DFT results

At the r²SCAN+rVV10 level, ZnTe(110) covered by MgF$_2$(110) shows a work of separation (WoS) of 0.213 J/m², a shortest distance across the interface of 2.28 Å and an interfacial dipole energy of -0.243 eV.

At the r²SCAN+rVV10 with HSE06 band edges level, an AlGaAs$_2$(112) [zincblende (110)]/La$_2$Zr$_2$O$_7$(110) stack shows a valence band discontinuity ΔE$_v$ (positive if higher in AlGaAs$_2$) of 3.08 eV and a conduction band discontinuity ΔE$_c$ (positive if higher in AlGaAs$_2$) of -0.713 eV.

According to r²SCAN+rVV10 with HSE06 band edges, a GeSe(100)/RbH(110) stack has a valence band discontinuity ΔE$_v$ (positive if higher in GeSe) of 1.59 eV and a conduction band discontinuity ΔE$_c$ (positive if higher in GeSe) of -0.985 eV.

According to r²SCAN, rhombohedral Y$_5$Hf$_3$N$_8$ (R$\bar{3}$m) has an average volume per atom of 13.3 A^3/atom.

According to r²SCAN+rVV10 with HSE06 band edges, an Er$_2$O$_2$Se(0001)/PdF$_4$(110) stack (remark: 4f levels left out) has a valence band discontinuity ΔE$_v$ (positive if higher in Er$_2$O$_2$Se) of 1.69 eV and a conduction band discontinuity ΔE$_c$ (positive if higher in Er$_2$O$_2$Se) of 1.71 eV.

According to r²SCAN+rVV10 with HSE06 band edges, a Bi$_2$O$_2$Se(101)/CeO$_2$(111) stack has a valence band discontinuity ΔE$_v$ (positive if higher in Bi$_2$O$_2$Se) of 2.20 eV and a conduction band discontinuity ΔE$_c$ (positive if higher in Bi$_2$O$_2$Se) of -0.325 eV.

At the r²SCAN level, the (010) surface of KCaAl2F9 (C2221) shows a surface energy σ of 1.70 J/m².

According to r²SCAN+rVV10, NiO(100) covered by Mo$_2$N(001) (remark: this method failed a lab check: work of separation) has a work of separation (WoS) of 3.09 J/m².

According to r²SCAN+rVV10 with HSE06 band edges, F-43m ZnSe(100) on Pm-3m BaSnO3(100), fit 2 has a valence band discontinuity ΔE$_v$ (positive if higher in ZnSe) of 0.848 eV and a conduction band discontinuity ΔE$_c$ (positive if higher in ZnSe) of 0.605 eV.

According to r²SCAN+rVV10, trigonal La$_2$O$_3$(0001) covered by SrPd$_5$(10$\bar{1}$0) has a shortest distance across the interface of 2.10 Å and an interfacial dipole energy of 1.30 eV.

At the r²SCAN+rVV10 with HSE06 band edges level, cubic ZrO$_2$(111) contacted by CuSe$_2$(001), lattice match 3 (remark: this method failed a lab check: a barrier's change between two metals on one substrate) shows a Schottky barrier Φ$_n$ of 2.22 eV and a Schottky barrier Φ$_p$ of 2.78 eV.

According to r²SCAN+rVV10 with HSE06 band edges, P-62m CaAgAs(10-10) on P-421m BaS3(100) has a valence band discontinuity ΔE$_v$ (positive if higher in CaAgAs) of 1.63 eV.

According to HSE06 with r²SCAN's spin-orbit shift, a WSi$_2$N$_4$/HfSe$_3$ van der Waals heterostructure has a calculated band gap of HfSe$_3$ of 1.05 eV and a calculated band gap of WSi$_2$N$_4$ of 2.73 eV.

At the r²SCAN+rVV10 level, MgWO$_4$(11$\bar{1}$) covered by InSb(110), lattice match 3 shows a work of separation (WoS) of 0.383 J/m², a shortest distance across the interface of 2.23 Å and an interfacial dipole energy of -0.281 eV.

At the r²SCAN+rVV10 with HSE06 band edges level, I4/m Zr5Te4(100) on F-43m CdSe(110) (remark: this method failed a lab check: a barrier's change between two metals on one substrate) shows a Schottky barrier Φ$_n$ of -0.396 eV and a Schottky barrier Φ$_p$ of 1.79 eV.

At the r²SCAN+rVV10 level, PtSeS on PdS2 shows an E$_{bind}$ of 16.1 meV/Å², a separation between the two sheets of 3.16 Å and an interface dipole potential step of 0.193 eV.